When Ca2Si2O5(OH)2·H2O (Fdd2) is measured, the refractive index is 1.61 (suolunite, at 589 nm, least principal value). With r2SCAN shifted to the HSE06 gap, we obtain for suolunite (Ca$_2$Si$_2$O$_5$(OH)$_2$·H$_2$O) (Fdd2) a long-wavelength limit of the optical refractive index n$_∞$ of 1.61, an ion-clamped dielectric constant of 2.61, an index of refraction at 589 nm of 1.63, a birefringence in the long-wavelength limit of 0.010, a birefringence Δn at 589 nm of 0.011 and a reciprocal dispersive power of 73.
Calculations on NaClF$_4$ (I$\bar{4}$m2) with r2SCAN shifted to the HSE06 gap yield a long-wavelength limit of the optical refractive index n$_∞$ of 1.62, an ion-clamped dielectric constant of 2.63, an index of refraction at 589 nm of 1.65, a birefringence in the long-wavelength limit of 0.451, a birefringence Δn at 589 nm of 0.487 and a reciprocal dispersive power of 30.
Calculations on CsLiSeO3·2H2O (Cm) with r2SCAN shifted to the HSE06 gap yield a long-wavelength limit of the optical refractive index n$_∞$ of 1.60, an ion-clamped dielectric constant of 2.57, an index of refraction at 589 nm of 1.62, a birefringence in the long-wavelength limit of 0.061, a birefringence Δn at 589 nm of 0.067 and a reciprocal dispersive power of 48.
Calculations on BiInSe$_3$ (Pnma) with r2SCAN+rVV10 shifted to the HSE06 gap yield a long-wavelength limit of the optical refractive index n$_∞$ of 3.32, an ion-clamped dielectric constant of 11.0, an index of refraction at 589 nm of 4.24, a birefringence in the long-wavelength limit of 0.194, a birefringence Δn at 589 nm of 0.214 and a direct absorption edge (α = 1 μm⁻¹) of 1.98 eV.
With r2SCAN shifted to the HSE06 gap + spin-orbit coupling, we obtain for Ba2Bi2S5 (C2/m) a long-wavelength limit of the optical refractive index n$_∞$ of 3.12, an ion-clamped dielectric constant of 9.71, an index of refraction at 589 nm of 3.49, a birefringence in the long-wavelength limit of 0.458, a birefringence Δn at 589 nm of 0.531 and a direct absorption edge (α = 1 μm⁻¹) of 1.42 eV.
Calculations on C$_{14}$H$_{34}$B$_{18}$CoOS$_4$ (P1) with r2SCAN+rVV10 shifted to the HSE06 gap yield a long-wavelength limit of the optical refractive index n$_∞$ of 1.91, an ion-clamped dielectric constant of 3.66, an index of refraction at 589 nm of 2.02, a birefringence in the long-wavelength limit of 0.371, a birefringence Δn at 589 nm of 0.523 and a direct absorption edge (α = 1 μm⁻¹) of 2.75 eV.
With r2SCAN+rVV10 shifted to the HSE06 gap, we obtain for Ba2Zn2As3 (C2/m) a long-wavelength limit of the optical refractive index n$_∞$ of 3.38, an ion-clamped dielectric constant of 11.4, an index of refraction at 589 nm of 3.83, a birefringence in the long-wavelength limit of 0.171, a birefringence Δn at 589 nm of 0.341 and a direct absorption edge (α = 1 μm⁻¹) of 1.04 eV.
With r2SCAN shifted to the HSE06 gap, we obtain for TlVTeO$_6$ (P312) a long-wavelength limit of the optical refractive index n$_∞$ of 2.25, an ion-clamped dielectric constant of 5.08, an index of refraction at 589 nm of 2.49, a birefringence in the long-wavelength limit of 0.027, a birefringence Δn at 589 nm of 0.083 and a direct absorption edge (α = 1 μm⁻¹) of 2.30 eV.
Calculations on tristrontium tungstate (Sr$_3$WO$_6$) (P2$_1$/c) with r2SCAN shifted to the HSE06 gap yield a long-wavelength limit of the optical refractive index n$_∞$ of 1.98, an ion-clamped dielectric constant of 3.93, an index of refraction at 589 nm of 2.03, a birefringence in the long-wavelength limit of 0.019, a birefringence Δn at 589 nm of 0.021 and a reciprocal dispersive power of 28.
With r2SCAN+rVV10 shifted to the HSE06 gap, we obtain for Rb2ZnBr4 (Pnma) a long-wavelength limit of the optical refractive index n$_∞$ of 1.72, an ion-clamped dielectric constant of 2.96, an index of refraction at 589 nm of 1.75, a birefringence in the long-wavelength limit of 0.021, a birefringence Δn at 589 nm of 0.022 and a reciprocal dispersive power of 35.
Calculations on Sr3Fe2(SeO3)6 (R-3c) with r2SCAN+U shifted to the HSE06 gap yield a long-wavelength limit of the optical refractive index n$_∞$ of 1.87, an ion-clamped dielectric constant of 3.49, an index of refraction at 589 nm of 1.92, a birefringence in the long-wavelength limit of 0.126, a birefringence Δn at 589 nm of 0.138 and a reciprocal dispersive power of 22.
Calculations on C$_5$H$_{12}$CuN$_2$O$_4$ (P$\bar{1}$) with r2SCAN+rVV10 shifted to the HSE06 gap yield a long-wavelength limit of the optical refractive index n$_∞$ of 1.64, an ion-clamped dielectric constant of 2.71, an index of refraction at 589 nm of 1.67, a birefringence in the long-wavelength limit of 0.092, a birefringence Δn at 589 nm of 0.108 and a reciprocal dispersive power of 32.
With r2SCAN+U shifted to the HSE06 gap, we obtain for CaMn(SO$_4$)$_2$ (C2/m) a long-wavelength limit of the optical refractive index n$_∞$ of 1.62, an ion-clamped dielectric constant of 2.63, an index of refraction at 589 nm of 1.63, a birefringence in the long-wavelength limit of 0.024, a birefringence Δn at 589 nm of 0.024 and a reciprocal dispersive power of 73.
With r2SCAN shifted to the HSE06 gap, we obtain for YAgSeS (R-3m) a long-wavelength limit of the optical refractive index n$_∞$ of 2.66, an ion-clamped dielectric constant of 7.08, an index of refraction at 589 nm of 2.92, a birefringence in the long-wavelength limit of 0.024, a birefringence Δn at 589 nm of 0.039 and a direct absorption edge (α = 1 μm⁻¹) of 2.53 eV.
With r2SCAN+rVV10 shifted to the HSE06 gap, we obtain for C$_{22}$H$_{12}$N$_4$ (P$\bar{1}$) a long-wavelength limit of the optical refractive index n$_∞$ of 2.24, an ion-clamped dielectric constant of 5.00, a birefringence in the long-wavelength limit of 1.339, a birefringence Δn at 589 nm of 6.047, a direct absorption edge (α = 1 μm⁻¹) of 1.17 eV and a calculated energy difference ΔE (absorption onset minus band gap) of 0.08 eV.
Calculations on Cs$_3$VOF$_5$ (I4mm) with r2SCAN+U shifted to the HSE06 gap yield a long-wavelength limit of the optical refractive index n$_∞$ of 1.57, an ion-clamped dielectric constant of 2.45, an index of refraction at 589 nm of 1.58, a birefringence in the long-wavelength limit of 0.111, a birefringence Δn at 589 nm of 0.121 and a reciprocal dispersive power of 59.
Calculations on Rb$_2$Zn$_2$AsP (P$\bar{6}$m2) with r2SCAN+rVV10 shifted to the HSE06 gap yield a long-wavelength limit of the optical refractive index n$_∞$ of 2.69, an ion-clamped dielectric constant of 7.23, an index of refraction at 589 nm of 3.11, a birefringence in the long-wavelength limit of 0.728, a birefringence Δn at 589 nm of 1.115 and a direct absorption edge (α = 1 μm⁻¹) of 1.24 eV.
Calculations on aurous bromide (AuBr) (P4$_2$/ncm) with r2SCAN+rVV10 shifted to the HSE06 gap yield a long-wavelength limit of the optical refractive index n$_∞$ of 2.43, an ion-clamped dielectric constant of 5.91, an index of refraction at 589 nm of 2.60, a birefringence in the long-wavelength limit of 0.081, a birefringence Δn at 589 nm of 0.153 and a direct absorption edge (α = 1 μm⁻¹) of 2.97 eV.
With r2SCAN shifted to the HSE06 gap, we obtain for Cs$_2$TiO(P$_2$O$_7$) (Pnma) a long-wavelength limit of the optical refractive index n$_∞$ of 1.61, an ion-clamped dielectric constant of 2.59, an index of refraction at 589 nm of 1.63, a birefringence in the long-wavelength limit of 0.073, a birefringence Δn at 589 nm of 0.077 and a reciprocal dispersive power of 55.
With r2SCAN shifted to the HSE06 gap, we obtain for NaLi$_2$CeSb$_2$ (P$\bar{3}$m1) a long-wavelength limit of the optical refractive index n$_∞$ of 3.41, an ion-clamped dielectric constant of 11.6, an index of refraction at 589 nm of 4.05, a birefringence in the long-wavelength limit of 0.026, a birefringence Δn at 589 nm of 1.156 and a direct absorption edge (α = 1 μm⁻¹) of 1.30 eV.
With r2SCAN+U shifted to the HSE06 gap, we obtain for Mg$_2$Cr$_3$O$_8$ (P6$_3$mc) a long-wavelength limit of the optical refractive index n$_∞$ of 2.34, an ion-clamped dielectric constant of 5.47, an index of refraction at 589 nm of 2.80, a birefringence in the long-wavelength limit of 0.398, a birefringence Δn at 589 nm of 0.702 and a direct absorption edge (α = 1 μm⁻¹) of 2.15 eV.
With r2SCAN shifted to the HSE06 gap + spin-orbit coupling, we obtain for Tl$_2$Ca$_3$Cl$_8$ (C2/m) a long-wavelength limit of the optical refractive index n$_∞$ of 1.74, an ion-clamped dielectric constant of 3.03, an index of refraction at 589 nm of 1.78, a birefringence in the long-wavelength limit of 0.019, a birefringence Δn at 589 nm of 0.022 and a reciprocal dispersive power of 29.
With r2SCAN+rVV10 shifted to the HSE06 gap, we obtain for Cs$_3$Ce$_2$PuSe$_6$ (C2/m) a long-wavelength limit of the optical refractive index n$_∞$ of 2.09, an ion-clamped dielectric constant of 4.37, an index of refraction at 589 nm of 2.16, a birefringence in the long-wavelength limit of 0.103, a birefringence Δn at 589 nm of 0.132 and a direct absorption edge (α = 1 μm⁻¹) of 2.66 eV.
With r2SCAN+U shifted to the HSE06 gap, we obtain for monoclinic Li$_2$V$_2$(PO$_4$)$_3$ a long-wavelength limit of the optical refractive index n$_∞$ of 1.96, an ion-clamped dielectric constant of 3.83, an index of refraction at 589 nm of 1.24, a birefringence in the long-wavelength limit of 0.175, a birefringence Δn at 589 nm of 0.581 and a direct absorption edge (α = 1 μm⁻¹) of 1.66 eV.
With r2SCAN+rVV10 shifted to the HSE06 gap, we obtain for C$_7$H$_{11}$NO$_7$ (P2$_1$) a long-wavelength limit of the optical refractive index n$_∞$ of 1.64, an ion-clamped dielectric constant of 2.68, an index of refraction at 589 nm of 1.66, a birefringence in the long-wavelength limit of 0.283, a birefringence Δn at 589 nm of 0.313 and a reciprocal dispersive power of 37.
Calculations on La$_2$Hf$_2$O$_5$S$_2$ (I4/mmm) with r2SCAN shifted to the HSE06 gap yield a long-wavelength limit of the optical refractive index n$_∞$ of 2.18, an ion-clamped dielectric constant of 4.75, an index of refraction at 589 nm of 2.25, a birefringence in the long-wavelength limit of 0.014, a birefringence Δn at 589 nm of 0.022 and a reciprocal dispersive power of 24.
Calculations on sodium manganese orthosilicate (Na$_2$MnSiO$_4$) (Pc) with r2SCAN+U shifted to the HSE06 gap yield a long-wavelength limit of the optical refractive index n$_∞$ of 1.61, an ion-clamped dielectric constant of 2.58, an index of refraction at 589 nm of 1.63, a birefringence in the long-wavelength limit of 0.012, a birefringence Δn at 589 nm of 0.013 and a reciprocal dispersive power of 45.
Calculations on LiBiF$_4$ (I4$_1$/a) with r2SCAN shifted to the HSE06 gap yield a long-wavelength limit of the optical refractive index n$_∞$ of 1.68, an ion-clamped dielectric constant of 2.84, an index of refraction at 589 nm of 1.71, a birefringence in the long-wavelength limit of 0.021, a birefringence Δn at 589 nm of 0.021 and a reciprocal dispersive power of 44.
Calculations on C$_{15}$H$_{15}$F$_3$O (P2$_1$) with r2SCAN+rVV10 shifted to the HSE06 gap yield a long-wavelength limit of the optical refractive index n$_∞$ of 1.66, an ion-clamped dielectric constant of 2.76, an index of refraction at 589 nm of 1.69, a birefringence in the long-wavelength limit of 0.186, a birefringence Δn at 589 nm of 0.207 and a reciprocal dispersive power of 30.
With r2SCAN shifted to the HSE06 gap, we obtain for K$_2$BiInO$_4$ (P2/m) a long-wavelength limit of the optical refractive index n$_∞$ of 2.08, an ion-clamped dielectric constant of 4.34, an index of refraction at 589 nm of 2.17, a birefringence in the long-wavelength limit of 0.161, a birefringence Δn at 589 nm of 0.180 and a reciprocal dispersive power of 17.
With r2SCAN+rVV10 shifted to the HSE06 gap, we obtain for C$_{10}$H$_7$N$_5$O$_2$ (Cc) a long-wavelength limit of the optical refractive index n$_∞$ of 1.89, an ion-clamped dielectric constant of 3.58, an index of refraction at 589 nm of 2.03, a birefringence in the long-wavelength limit of 0.548, a birefringence Δn at 589 nm of 0.685 and a direct absorption edge (α = 1 μm⁻¹) of 2.40 eV.
With r2SCAN+U shifted to the HSE06 gap, we obtain for Ba3VO5 (P4/ncc) a long-wavelength limit of the optical refractive index n$_∞$ of 1.93, an ion-clamped dielectric constant of 3.73, an index of refraction at 589 nm of 1.97, a birefringence in the long-wavelength limit of 0.026, a birefringence Δn at 589 nm of 0.023 and a direct absorption edge (α = 1 μm⁻¹) of 3.51 eV.